Computed values

[HSE06] Li2ZnSiS4 [I-42m]: E_form = -1.12 eV per atom
[r2SCAN] Ta2Os4BeSi [P4/mmm]: E_form = -0.40 eV per atom
[r2SCAN] ZrIrSn [F-43m]: magnetic moment = 0.00 μB per atom
[r2SCAN] CaCuHgF7 [R-3]: E_form = -2.31 eV per atom
[r2SCAN+U] Sr2AlWO6 [I4/mmm]: computed minimum vertical gap between the valence and conduction bands = 1.16 eV
[r2SCAN+U] Ba3VO3(BO3) [P-1]: volume = 16.5 Å³ per atom
[r2SCAN] CaMnCo3B4 [P-1]: magnetic moment = 0.00 μB per atom
[r2SCAN+rVV10] LiAg2TaTe4 [P-42m]: magnetic moment = 0.00 μB per atom
[HSE06] CsFe(CO3)2 [R-3]: volume = 14.2 Å³ per atom
[a fit to the RPA's screening (on r2SCAN's bands)] SrAg2SnSe4 [I222]: screening wave vector = 1.22 Å⁻¹
[r2SCAN] Ag5(HF2)2F8 [C2/m]: ρ = 5.20 g/cm³, decomposition energy ΔEd (compound minus competing phases) = 46 meV atom⁻¹, cohesive energy per atom = 2.91 eV per atom
[HSE06] Ir3SeBr7 [P3m1]: computed minimum vertical gap between the valence and conduction bands = 2.38 eV